Calculated properties

Q: What does DFT-PBEsol give for AgMnAlTe3 [Cm] (remark: not the ground state)?
A: The polycrystalline shear modulus in the Voigt-Reuss-Hill approximation is 13.78 GPa, the modulus of elasticity (Hill average) is 37.70 GPa, the maximum site-projected spin moment is 4.263 μB, the Poisson's ratio from the Hill-averaged bulk and shear moduli is 0.367, the aggregate compressional wave velocity VP is 3.524 km s⁻¹ and the speed of sound (shear waves, polycrystal) is 1.613 km s⁻¹.

Q: What does MACE-MPA-0 (machine-learned potential) give for Ge4 Nb3 Ti1 Zr4 [No. 121]?
A: The speed of sound (shear waves, polycrystal) is 3.095 km s⁻¹ and the Debye temperature from elastic wave velocities is 388.0 K.

Q: What does SOGGA give for BaMn2Bi2 [I4/mmm] (at 0.5 GPa)?
A: The atomic volume is 26.5 Å³ per atom.

Q: What does vdW-DF2 give for ordered Hf₀.₂₅Zr₀.₅Ti₀.₂₅N [No. 25]?
A: The DOS within ~0.2 eV of EF is 0.378 states/eV per atom.

Task: estimate the DFT-r2SCAN result for ordered CdSnAsP₀.₅Sb₀.₅ [No. 5].
Answer: crystallographic density Dx 5.452 g/cc, mean nearest-neighbor separation 2.604 angstrom, cell length a 13.54 angstrom, length of lattice vector b 6.199 angstrom, unit-cell parameter c 6.204 angstrom and cell angle beta (conventional cell) 116.5 deg

Q: What does DFT (LDA) give for Co2 N1 [No. 58] (+2.4% biaxial strain in the (001) plane)?
A: The DOS within ~0.2 eV of EF is 0.861 states/eV per atom, the elastic strain energy is 11.98 meV/atom and the average of the two in-plane principal stresses (tension taken as positive) is 9.153 GPa.

Task: estimate the HISS result for Li3 Te4 V1 [No. 215].
Answer: conduction-band effective mass 2.18 m_e

Task: estimate the DFT-HSE06 result for Ge2 La1 Pt2 Sc1 [No. 164].
Answer: C33 172.4 GPa, C44 48.62 GPa, Poisson's ratio from the Hill-averaged bulk and shear moduli 0.297, aggregate compressional wave velocity VP 4.463 km s⁻¹, speed of sound (shear waves, polycrystal) 2.398 km s⁻¹ and Debye temperature from elastic wave velocities 294.7 K

Q: What does DFT (LDA) give for Ba2Cu2Cd2S5 [C2/m] (remark: doubtful: it includes the strain energy of another functional's geometry)?
A: The formation energy per atom is -1.13 eV/atom.

Q: What does DFT (LDA) give for I4 In2 Sn1 [No. 12] (at 1 GPa)?
A: The atomic volume is 34.7 Å³ per atom.

Task: estimate the SCAN result for Au3 Sb1 Se4 [No. 215].
Answer: calculated energy gap 0.00 eV

Q: What does DFT-PBEsol give for Ag1 Au1 Ti1 [No. 107]?
A: The lowest zone-center optical phonon frequency (negative if imaginary) is 137.7 cm-1.

Q: What does MACE-MPA-0 (machine-learned potential) give for ZrNi2Sn [P63/mmc]?
A: The polycrystalline shear modulus in the Voigt-Reuss-Hill approximation is 77.05 GPa, the modulus of elasticity (Hill average) is 199.5 GPa, the C11 is 278.2 GPa, the C12 is 135.5 GPa, the C13 is 87.75 GPa and the C33 is 281.7 GPa.

Task: estimate the EAM (force field) result for Ta4 W5 [No. 12].
Answer: lowest zone-center optical phonon frequency (negative if imaginary) 80.67 cm-1

Task: estimate the PET-OMAD-S (machine-learned potential) result for Li1 Pd1 Ti1 Tl1 [No. 216].
Answer: bulk modulus 110 GPa

Q: What does DFT (LDA) give for ordered ZrIn₀.₅Al₀.₅ [No. 123]?
A: The atomic volume is 19.4 Å³ per atom.